Computed values

When a ferroelectric Pca2_1 Hf0.5Zr0.5O2(001) film sandwiched between W(110) electrodes under short-circuit conditions (8 cation layers, ordered cation arrangement, mismatch taken up by straining the bcc W, abrupt interfaces, no domain walls, P = 0 taken at cubic fluorite) is calculated with HSE06 band edges on the r2SCAN+rVV10 line-up (remark: this method missed its lab check), the electron barrier (interface that the polarization points away from) is 2.06 eV, the electron barrier (interface that the polarization points toward) is 2.33 eV, the hole barrier (interface that the polarization points away from) is 3.72 eV and the hole barrier (interface that the polarization points toward) is 3.44 eV.
When a short-circuited Al(111)/Hf0.5Zr0.5O2(111)/Al(111) capacitor with the film in the ferroelectric Pca2_1 phase (film thickness 6 cation planes, chemically ordered alloy, face-centered cubic aluminum strained in-plane to match the film, atomically sharp interfaces, single-domain state, P measured from cubic fluorite) is calculated with HSE06 band edges on the r2SCAN+rVV10 line-up (remark: this method missed its lab check), the electron barrier (interface that the polarization points away from) is 1.43 eV, the electron barrier (interface that the polarization points toward) is 1.50 eV, the hole barrier (interface that the polarization points away from) is 4.32 eV and the hole barrier (interface that the polarization points toward) is 4.24 eV.
We ran r2SCAN+rVV10 on a short-circuited Ta(111)/wurtzite AlN(0001)/Ta(111) capacitor (8 cation monolayers, single-domain state, abrupt contacts to body-centred cubic Ta strained onto the film) (remark: the same calculation in HSE06 missed its lab check; an electrode reconstructed) and found that its electron barrier (interface that the polarization points away from) is 2.52 eV, its electron barrier (interface that the polarization points toward) is 2.61 eV, its hole barrier (interface that the polarization points away from) is 2.41 eV and its hole barrier (interface that the polarization points toward) is 2.32 eV.
When (0001)-oriented wurtzite AlN between short-circuited (110)-oriented IrAl electrodes (single-domain film of 8 cation layers, abrupt interfaces, CsCl-type IrAl coherently strained to the film) is calculated with LDA on r2SCAN+rVV10 geometries (remark: the same calculation in HSE06 missed its lab check; the electrode is strained by up to 5.8%; sensitive to the k-mesh), the electron barrier (interface that the polarization points away from) is 2.68 eV, the electron barrier (interface that the polarization points toward) is 2.65 eV, the hole barrier (interface that the polarization points away from) is 1.65 eV and the hole barrier (interface that the polarization points toward) is 1.67 eV.